Calculated properties

At the r2SCAN with half a core hole level, an O atom (of a hydroxyl; neighbours In at 2.10 Å (which has 6 O), In at 2.20 Å (6 O), In at 2.27 Å (6 O); H at 1.037 Å; 1.04 Å from the defect) at interstitial H (charge +1; as a hydroxyl; nearest metals In at 2.5 Å, In at 2.6 Å, In at 2.8 Å, In at 2.9 Å and In at 2.9 Å) in amorphous multicomponent oxide with In, Ga and Zn cations in a mole ratio of 10:1:1 (1 eV broadening, energy scale calibrated to ZnO's measured peak) (remark: not checked against measurements; a learned potential made the glass; the structure isn't a minimum in HSE06; includes a lasting rearrangement of the glass) shows an O K-edge absorption cross section at the 1st of 2 peaks of 0.62 Mb and an oxygen K-edge photoabsorption cross section at peak 2 of 2 of 1.52 Mb. According to r2SCAN with a full core hole, an O atom (neighbours Zn at 1.91 Å (which has 4 O), Zn at 1.97 Å (4 O), In at 2.11 Å (6 O)) in amorphous InGaZnO4 of low density (5.24 g/cm³) (defect-free, quenched sample 3, 1 eV broadening, energy scale calibrated to ZnO's measured peak) (remark: not checked against measurements; a learned potential made the glass) has an O K-edge absorption cross section at the 1st of 2 peaks of 0.97 Mb and an oxygen K-edge photoabsorption cross section at peak 2 of 2 of 0.83 Mb. At the r2SCAN with half a core hole level, an O atom (neighbours Ga at 1.89 Å (which has 4 O), Zn at 1.97 Å (4 O), Zn at 2.06 Å (4 O), In at 2.15 Å (5 O)) in amorphous multicomponent oxide with In, Ga and Zn cations in a mole ratio of 1:2:1 (defect-free, quenched sample 2, 1 eV broadening, energy scale calibrated to ZnO's measured peak) (remark: not checked against measurements; a learned potential made the glass) shows an O K-edge absorption cross section at the 1st of 2 peaks of 1.01 Mb and an oxygen K-edge photoabsorption cross section at peak 2 of 2 of 1.28 Mb. According to r2SCAN with half a core hole, an O atom (neighbours Zn at 1.90 Å (which has 4 O), In at 2.04 Å (6 O), Zn at 2.12 Å (4 O), In at 2.24 Å (6 O)) in amorphous multicomponent oxide with In, Ga and Zn cations in a mole ratio of 5:1:6 (defect-free, quenched sample 4, 1 eV broadening, energy scale calibrated to ZnO's measured peak) (remark: not checked against measurements; a learned potential made the glass) has an O K-edge absorption cross section at the 1st of 2 peaks of 1.08 Mb and an oxygen K-edge photoabsorption cross section at peak 2 of 2 of 0.91 Mb. According to r2SCAN with half a core hole, an O atom (neighbours Ga at 1.86 Å (which has 4 O), Zn at 1.96 Å (4 O), In at 2.08 Å (6 O)) in amorphous In-Ga-Zn oxide (In:Ga:Zn = 1:1:2) (defect-free, quenched sample 4, rearranged to a lower form, 1 eV broadening, energy scale calibrated to ZnO's measured peak) (remark: not checked against measurements; a learned potential made the glass) has an O K-edge absorption cross section at the 1st of 2 peaks of 1.11 Mb and an oxygen K-edge photoabsorption cross section at peak 2 of 2 of 0.67 Mb. At the r2SCAN with a full core hole level, an O atom (neighbours Zn at 1.96 Å (which has 4 O), In at 2.15 Å (5 O), In at 2.16 Å (6 O), In at 2.25 Å (6 O)) in amorphous In-Ga-Zn oxide (In:Ga:Zn = 2:1:2) (defect-free, quenched sample 4, 1 eV broadening, energy scale calibrated to ZnO's measured peak) (remark: not checked against measurements; a learned potential made the glass) shows an O K-edge absorption cross section at the 1st of 2 peaks of 0.87 Mb and an oxygen K-edge photoabsorption cross section at peak 2 of 2 of 0.86 Mb. According to r2SCAN with a full core hole, an O atom (neighbours Zn at 1.89 Å (which has 3 O), Zn at 2.05 Å (5 O), Zn at 2.06 Å (4 O), Zn at 2.15 Å (4 O); 2.86 Å from the defect) at an O vacancy (charge 0; the missing O was bonded to 4 Zn; nearest metals Zn at 1.7 Å, Zn at 1.8 Å, Zn at 2.0 Å, Zn at 2.1 Å and Zn at 2.8 Å) in amorphous multicomponent oxide with In, Ga and Zn cations in a mole ratio of 1:1:4 (1 eV broadening, energy scale calibrated to ZnO's measured peak) (remark: not checked against measurements; a learned potential made the glass) has an O K-edge absorption cross section at the 1st of 4 peaks of 1.02 Mb, an oxygen K-edge photoabsorption cross section at peak 2 of 4 of 0.75 Mb, an O K-edge XAS peak height (absolute cross section, 3rd of 4 peaks) of 0.69 Mb and a σ_abs at the 4th of 4 O K-edge maxima of 0.46 Mb. At the LAK with a full core hole on r2SCAN geometries level, the mean spectrum of 8 random O atoms in amorphous multicomponent oxide with In, Ga and Zn cations in a mole ratio of 1:3:6 (defect-free, quenched sample 3, 1 eV broadening, energy scale calibrated to ZnO's measured peak) (remark: not checked against measurements; a learned potential made the glass) shows an O K-edge absorption cross section at the 1st of 2 peaks of 1.09 Mb and an oxygen K-edge photoabsorption cross section at peak 2 of 2 of 0.82 Mb.